Computed values

Crystal, Case, Theory, Remark, ΔE‡ (forward) [eV], "Back-reaction barrier, E_b,rev [eV]", ΔE = E_final − E_initial [eV]
structural model 3 of the Si(001)/SiO2 interface, "Si dangling bond (backed by three Si, a model of the Pb1 centre) near the interface, 1.0 Å into the Si from interface 1, total charge 0, reaction: Si• + H2 → Si-H + H", RPBE, one path at one site in one model; the same calculation in HSE06 missed its lab check, 1.33, 0.17, 1.15